Simulation summary

Q: What does HSE06 give for hexagonal Mg₄IrAuIn₂ (space group P6̄m2, no. 187)?
A: The theoretical band gap is 0.0 eV.

Task: estimate the PBEsol result for tetragonal WPd₂Pt (space group I4/mmm, no. 139).
Answer: density of electronic states g(E) within roughly 0.2 eV on either side of the Fermi level 0.575 states/eV per atom and mean Fermi velocity ⟨v_F⟩ 4.691 10⁵ m/s

Task: estimate the r2SCAN+D3(BJ) result for trigonal TiNb₃Se₈ (space group P3̄m1, no. 164) (using the TiNb₃S₈ cell parameters).
Answer: reflectance at 589 nm 33.13 %, index of refraction at 589 nm 2.105, Im(ñ) at 589 nm 1.718, index of refraction at 193 nm 1.781 and Im(ñ) at 193 nm 2.123

Task: estimate the PET-OMat-S (machine-learned potential) result for MnFe3Co3Pt (space group P4mm) (remark: not the ground state).
Answer: min. optical phonon freq. at Γ (imag. as negative) 98.25 cm⁻¹

Task: estimate the r2SCAN+SOC result for NdCN2F (space group Cmcm) (remark: doubtful).
Answer: CBM effective mass 4.16 m_0

Q: What does PET-OMAD-S (machine-learned potential) give for Pt4In3Sn (space group I4/mmm) (remark: without LO-TO splitting)?
A: The top zone-centre optical mode is 186 cm⁻¹.

Q: What does PET-OMat-S (machine-learned potential) give for tetragonal ZrIrZn₅ (space group P4/mmm, no. 123)?
A: The elastic constant C44 is 58.25 GPa, the Poisson's ratio ν_H in the Hill approximation is 0.330, the polycrystalline longitudinal sound velocity is 4.306 km s⁻¹, the isotropic aggregate V_S is 2.170 km s⁻¹ and the Debye temperature derived from elastic moduli is 280.8 K.

Q: What does rVV10 give for triclinic C₁₆H₁₁N₃ (space group P1̄, no. 2) (at p = 2 GPa) (remark: doubtful)?
A: The CBM effective mass is 4.54 m_0.

Task: estimate the PBEsol result for monoclinic Na₂Li₂MgZnTe₄ (space group Cm, no. 8).
Answer: theoretical band gap 1.1 eV

Q: What does WC give for Pd5Al (space group Pmmn)?
A: The density of electronic states g(E) within roughly 0.4 eV on either side of the Fermi level is 0.871 states/eV per atom.

Q: What does PET-OMat-S (machine-learned potential) give for tetragonal Sc₂CrNi₉ (space group P4/mmm, no. 123)?
A: The min. optical phonon freq. at Γ (imag. as negative) is 93.33 cm⁻¹.

Q: What does r²SCAN give for tetragonal In₄GeO₃ (space group I4/mmm, no. 139)?
A: The mass density is 7.244 g/cm3, the average nearest-neighbor distance is 2.382 Å, the a is 5.222 Å, the cell length c is 9.749 Å and the avg. NN distance at the O site (6 neighbors) is 2.534 Å.

Q: What does LDA give for triclinic C₄H₁₀Te (space group P1, no. 1)?
A: The theoretical lowest direct band-gap energy E_dir is 2.951 eV.

Task: estimate the rSCAN result for monoclinic AgCu₂Al (space group Pm, no. 6).
Answer: density of electronic states g(E) within roughly 0.2 eV on either side of the Fermi level 0.271 states/eV per atom

Task: estimate the LC-ωPBE result for orthorhombic PF₃ (phosphorus trifluoride) (space group Ama2, no. 40) ((100)-plane biaxial strain: +1.5%, cell clamped out of plane).
Answer: theoretical lowest direct band-gap energy E_dir 13.43 eV

Q: What does HSE06 give for tetragonal Y₅NiSe₄ (space group I4/m, no. 87) (under biaxial strain of +1.6% in the (001) plane)?
A: The volume per atom is 24 Å3/atom.